## Ga7AlAs8 (F-43m), Bi on Ga's site, an ordered alloy, on the 4a site with 4 As neighbours at a mean 2.46 Å
DD-RSH-CAM results
d_min(Bi–As), q = +2: 2.66 Å
displacement of Bi from the lattice site in charge state +2: 0.05 Å
d_min(Bi–As), q = +1: 2.71 Å
displacement of Bi from the lattice site in charge state +1: 0.03 Å
d_min(Bi–As), q = 0: 2.76 Å
displacement of Bi from the lattice site in charge state 0: 0.30 Å